Simulation summary

We ran HSE06+D3(BJ) on Hf on Mo's site near the interface of amorphous HfO2 on monolayer MoS2 (3.0 Å into the monolayer MoS2 from interface 2, at a site bonded to 6 S) (remark: one site in one model; shallow levels aren't counted; a broken-symmetry spin state) and found that its energetically favoured charge state with the Fermi level at the valence-band maximum of single-layer MoS2 is 1 e and its most stable charge state for EF at the CBM of single-layer MoS2 is -2 e.
When the sulfur vacancy with added NH near the interface of amorphous Al2O3 on monolayer MoS2 (1.5 Å from interface 1 in monolayer MoS2) is calculated with r2SCAN+rVV10 (remark: one site in one model; shallow levels aren't counted; the passivant doesn't stay bonded at the defect), the energetically favoured charge state with the Fermi level at the valence-band maximum of single-layer MoS2 is 2 e and the most stable charge state for EF at the CBM of single-layer MoS2 is 0.00 e.